Computed values

Within r2SCAN, CaTa2Ni4 (space group I4/mmm, tetragonal) is found to have a calculated density of 9.64 g/cc, an energy relative to competing phases of 62 meV/atom, an atomization energy per atom of 5.44 eV atom⁻¹ and a N(E_F) of 0.50 per eV per atom.
Y2IrO5 (space group C2/m, monoclinic) was studied in r2SCAN (remark: the magnetic order is undecided), where its maximum on-site magnetic moment equals 0.52 μB, its saturation magnetization equals 0.11 T, its magnitude of the spin polarisation P at the Fermi energy equals 100 % and its magnetic energy difference ΔE = E_other − E_FM (lowest-energy other order) equals 1 meV per magnetic atom.
Within r2SCAN, the (100) surface of Cu2SiS3 (space group Cmc21) is found to have a surface energy σ of 0.3 J m-2.
Within r2SCAN+rVV10, SiTe3 (space group P21/c, monoclinic) is found to have a magnetization M of 0.0 μB/atom.
Within r2SCAN, MnFe3Al (space group P21/c, monoclinic) is found to have an elastic shear modulus of 69 GPa and a Young's modulus E of 174 GPa.
Hf2W3Zn (space group R-3m, rhombohedral) was studied in r2SCAN, where its magnetization M equals 0.0 μB/atom.
Within r2SCAN, the (20-1) face of ordered Rb0.5Li0.5NO3 (space group P21, monoclinic) (remark: perhaps lowered by a distortion) is found to have a surface energy σ of 0.1 J m-2.
Within r2SCAN, Ba2Rh5B4 (space group Fmmm) is found to have a B_0 of 148 GPa.
Within r2SCAN, Au2SbI (space group C2/m, monoclinic) is found to have a magnetization M of 0.0 μB/atom.
Nb3Ir (space group Pm-3n) was studied in r2SCAN, where its E_form equals -0.5 eV atom⁻¹.
Within r2SCAN, ScMgNi5 (space group P1, triclinic) (remark: the magnetic order is undecided) is found to have a maximum on-site magnetic moment of 0.35 μB, a saturation magnetization of 0.14 T, a magnitude of the spin polarisation P at the Fermi energy of 39 % and a magnetic energy difference ΔE = E_other − E_FM (lowest-energy other order) of 1 meV per magnetic atom.
ScWAs3 (space group P1) was studied in r2SCAN+rVV10, where its E_form equals -0.6 eV atom⁻¹.
VMo3N4 (space group P63mc, hexagonal) was studied in r2SCAN, where its elastic shear modulus equals 187 GPa and its Young's modulus E equals 466 GPa.
Within HSE06, AgSbSe2 (space group R-3m) is found to have a computed minimum vertical gap between the valence and conduction bands of 0.93 eV.
CaPm2TlN (space group P4/mmm, tetragonal) was studied in r2SCAN+rVV10, where its E_form equals -1.0 eV atom⁻¹.
Ti2Co3IrIn2 (space group P4/nmm, tetragonal) was studied in r2SCAN, where its elastic shear modulus equals 89 GPa and its Young's modulus E equals 227 GPa.
Within r2SCAN+rVV10, B3 BeTe is found to have an elastic shear modulus of 43 GPa and a Young's modulus E of 104 GPa.
NaCr2Tc4O5F13 (space group C2, monoclinic) was studied in r2SCAN+U, where its E_form equals -2.4 eV atom⁻¹.
Within r2SCAN+rVV10, YCu3Sb3 (space group P63/mmc, hexagonal) is found to have an E_form of -0.2 eV atom⁻¹.
Within r2SCAN, WReN2 (space group P63/mmc, hexagonal) is found to have a volume of 10 Å³ per atom.
Within r2SCAN, TiO (space group P-62m, hexagonal) is found to have an elastic shear modulus of 145 GPa and a Young's modulus E of 360 GPa.
Within r2SCAN, BaAlSn3 (space group P-6m2, hexagonal) is found to have a volume of 30 Å³ per atom.
The (10-1) face of AgIn2O2(OH)4 (space group P-1, triclinic) was studied in r2SCAN+rVV10, where its surface energy σ equals 1.1 J m-2.
La2Sn2O5 (space group R-3m, rhombohedral) was studied in r2SCAN+rVV10, where its magnetization M equals 0.0 μB/atom.
Within r2SCAN+U, HgNi8O9 (space group R-3m, rhombohedral) is found to have a magnetization M of 0.0 μB/atom.
LiV2O4 spinel was studied in r2SCAN+U, where its magnetization M equals 0.4 μB/atom.
NiTiMoO6 (space group P-31c, trigonal) was studied in r2SCAN+U, where its volume equals 10 Å³ per atom.
MgCo2O3 (space group C2/m, monoclinic) was studied in r2SCAN+U, where its volume equals 10 Å³ per atom.
Within r2SCAN, DyZr3N2 (space group P63/mmc, hexagonal) is found to have an E_form of -1.3 eV atom⁻¹.
Within r2SCAN, the (331) face of CaF2-type PtAl2 is found to have a vacuum work function of 4.5 eV.
Within SCAN, nantokite (CuCl) is found to have a calculated density of 4.31 g/cc. When CuCl (F-43m) is measured, the density is 4.14 g/cm³ (γ, zincblende).
Al3Si (space group Pm-3m, cubic) was studied in r2SCAN, where its volume equals 15 Å³ per atom.